Compound & Space group & System & Theory & Mean distance to the closest neighbouring atom [Å] & Geometric slab thickness excluding atomic radii [Å] & Shortest interatomic distance d_min [Å] \\
\hline
(001) monoclinic Ge1 O4 Si1 surface & P21, #4 & 21.1 Å thick film & DFT (r2SCAN) & 1.646 & 20.37 & 1.611 \\
Zn3S2Se & Imm2 & (100) surface, 3.9 Å film & DFT (PBEsol) & 2.264 & 2.594 & 2.239 \\
Al2S3 & R-3c & (10-11) surface, 5.0 Å film & DFT (PBE) & 2.246 & 4.941 & 2.176 \\
C54 TiSi2 & Fddd & (010) surface, 4.1 Å film & DFT (PBE) & 2.483 & 3.081 & 2.456 \\
(110) chalcopyrite CuGaSe2 surface & I-42d, #122 & 7.9 Å thick film & DFT (PBEsol) & 2.362 & 6.671 & 2.309 \\
(10-10) trigonal Cd1 La2 Pb1 Pd4 surface & P-3m1, #164 & 4.0 Å thick film & DFT (PBEsol) & 2.685 & 2.395 & 2.664 \\
(110) cubic Ta surface & Im-3m, #229 & 9.4 Å thick film & DFT (PBE) & 2.784 & 6.815 & 2.784 \\
(100) orthorhombic Si2 Ta1 Ti1 surface & Immm, #71 & 3.5 Å thick film & DFT (PBEsol) & 2.544 & 1.952 & 2.534 \\
(100) monoclinic Al6 Co2 Rh1 Ru3 surface & P2/m, #10 & 18.6 Å thick film & DFT (PBEsol) & 2.504 & 16.71 & 2.441 \\
Al & Fm-3m & (110) surface, 12.8 Å film & DFT (PBEsol) & 2.808 & 11.33 & 2.795 \\
(100) tetragonal Al3 Cu1 La1 surface & I4mm, #107 & 8.6 Å thick film & DFT (PBE) & 2.633 & 6.713 & 2.403 \\
(11-20) rhombohedral Mg1 O2 Zn1 surface & R-3m, #166 & 4.6 Å thick film & DFT (PBE) & 2.072 & 2.947 & 2.027 \\
(11-20) rhombohedral Li1 S2 Sc1 surface & R-3m, #166 & 7.4 Å thick film & DFT (PBE) & 2.457 & 5.764 & 2.430 \\
(11-20) hexagonal C2 Si1 Zr1 surface & P63mc, #186 & 5.0 Å thick film & DFT (PBEsol) & 1.918 & 3.668 & 1.808 \\
(11-20) hexagonal Ca3 S1 Se2 surface & P-6m2, #187 & 6.1 Å thick film & DFT (PBE) & 2.769 & 4.135 & 2.678 \\
(11-20) rhombohedral Pb1 S1 Se1 Sn1 surface & R3m, #160 & 6.4 Å thick film & DFT (PBE) & 2.655 & 4.197 & 2.543 \\
(11-20) trigonal As1 O6 Pb1 Sb1 surface & P312, #149 & 7.8 Å thick film & DFT (r2SCAN) & 1.889 & 7.516 & 1.691 \\
(11-20) rhombohedral Al1 As1 B1 Sb1 surface & R3m, #160 & 5.8 Å thick film & DFT (PBE) & 2.195 & 4.813 & 1.751 \\
(100) monoclinic C3 Hf2 N3 Zr4 surface & C2/m, #12 & 4.9 Å thick film & DFT (PBE) & 2.236 & 3.283 & 2.174 \\
HfWN2 & P-6m2 & (11-20) surface, 5.8 Å film & DFT (PBEsol) & 2.081 & 4.489 & 1.998 \\
(110) cubic Nb1 Ru2 Ti1 surface & Fm-3m, #225 & 8.7 Å thick film & DFT (PBEsol) & 2.595 & 6.709 & 2.498 \\
(11-20) rhombohedral Al1 As1 Ga1 N1 surface & R3m, #160 & 7.1 Å thick film & DFT (r2SCAN) & 2.001 & 6.575 & 1.808 \\
Lu2O3 & P-3m1 & (0001) surface, 5.6 Å film & DFT (PBEsol) & 2.204 & 4.103 & 2.135 \\
(11-20) trigonal Al1 Ga1 N2 surface & P3m1, #156 & 9.5 Å thick film & DFT (PBE) & 1.875 & 8.056 & 1.803 \\
(001) tetragonal Cu1 Ti2 surface & I4/mmm, #139 & 5.3 Å thick film & DFT (r2SCAN) & 2.635 & 3.265 & 2.635 \\
(100) monoclinic As5 Ga3 In2 surface & C2, #5 & 9.2 Å thick film & DFT (PBEsol) & 2.545 & 7.773 & 2.442 \\
(010) monoclinic Ge2 Se1 Sn2 Te3 surface & Cm, #8 & 8.6 Å thick film & DFT (PBE) & 2.776 & 6.658 & 2.619 \\
(110) chalcopyrite CuGaS2 surface & - & 3.8 Å thick film & DFT (r2SCAN) & 2.213 & 2.649 & 2.202 \\
thortveitite-type In2Ge2O7 & C2/m & (110) surface, 15.7 Å film & DFT (PBEsol) & 1.827 & 15.07 & 1.728 \\
(010) monoclinic Ge1 N4 Si2 surface & P21/m, #11 & 4.4 Å thick film & DFT (LDA) & 1.695 & 3.631 & 1.610 \\
(10-10) trigonal C3 Hf2 Ta1 surface & P-3m1, #164 & 11.1 Å thick film & DFT (PBEsol) & 2.168 & 9.872 & 2.051 \\
Hf3CN2 & P-3m1 & (10-10) surface, 5.5 Å film & DFT (LDA) & 2.051 & 4.172 & 2.003 \\